First-principles data

Formula	Space group	System	Theory	Remark	Result
Ag2MgGeO4	I-4	Mg on Ge's site, in equilibrium with the phases into which the crystal would decompose	r2SCAN with HSE06 band edges	-	formation energy with Fermi level at valence band top (charge -2) 6.17 eV
Mg2TeS	P3m1	manganese atom occupying a magnesium lattice site, Wyckoff position 1b at (1/3, 2/3, 0.44), growth conditions that minimize the defect formation energy	r2SCAN+rVV10 with HSE06 band edges	-	formation energy with Fermi level at valence band top (charge +2) 0.56 eV; formation energy with Fermi level at valence band top (charge +1) -0.15 eV; formation energy with Fermi level at valence band top (charge 0) 0.05 eV
Pb2Ti3O8	C2/m	aluminum atom occupying a titanium lattice site, Wyck. 2a, frac. coords. 0 0 0, most defect-favoring growth limit	r2SCAN+rVV10 with HSE06 band edges	-	formation energy with Fermi level at valence band top (charge -1) 1.41 eV
ScAl3N4	Cm	magnesium atom occupying a scandium lattice site, at the defect's most favorable μ limit	r2SCAN with HSE06 band edges	-	formation energy with Fermi level at valence band top (charge 0) 1.02 eV
ZnSn2O5	Cmcm	chlorine atom occupying an oxygen lattice site, growth environment most conducive to this defect, lattice site 4c (0, 0.78, 0.25)	r2SCAN with HSE06 band edges	-	formation energy with Fermi level at valence band top (charge +1) -1.37 eV; formation energy with Fermi level at valence band top (charge 0) 1.35 eV
Sc2(SeO3)3	P63/m	hafnium atom occupying a scandium lattice site, at the defect's most favorable μ limit	r2SCAN with HSE06 band edges	-	formation energy with Fermi level at valence band top (charge +1) -2.05 eV; formation energy with Fermi level at valence band top (charge 0) 2.13 eV; formation energy with Fermi level at valence band top (charge -1) 5.99 eV
Ba3ZnON2	P4/mmm	lanthanum atom occupying a barium lattice site, Wyckoff position 2h (0.5, 0.5, 0.28), at the chemical potential limit most favourable to the defect	r2SCAN with HSE06 band edges	further charges may be stable	formation energy with Fermi level at valence band top (charge +1) -0.80 eV; formation energy with Fermi level at valence band top (charge 0) 0.48 eV
Ba2MgSi2O7	C2/c	Mg on Ba's site, in the growth that favours it most	r2SCAN with HSE06 band edges	-	formation energy with Fermi level at valence band top (charge +1) 0.71 eV
InGaN2	I-42d	iron atom occupying a gallium lattice site, equilibrated with the crystal's decomposition phases	r2SCAN with HSE06 band edges	-	formation energy with Fermi level at valence band top (charge +3) -0.74 eV; formation energy with Fermi level at valence band top (charge +2) -0.61 eV; formation energy with Fermi level at valence band top (charge +1) -0.20 eV
Zn2SnO4	P4122	Al on Sn's site, in the growth that favours it most	r2SCAN with HSE06 band edges	-	formation energy with Fermi level at valence band top (charge 0) 1.81 eV
C6H4Ag2N2O5	P21/c	fluorine atom occupying an oxygen lattice site, 4e site (0.18, 0.52, 0.25), in equilibrium with the decomposition products of the host	r2SCAN+rVV10 with HSE06 band edges	further charges may be stable	formation energy with Fermi level at valence band top (charge +1) -0.42 eV
tetragonal scheelite BiVO4	I41/a	lead atom occupying a bismuth lattice site, at the defect's most favorable μ limit	r2SCAN with HSE06 band edges	-	formation energy with Fermi level at valence band top (charge +1) 0.16 eV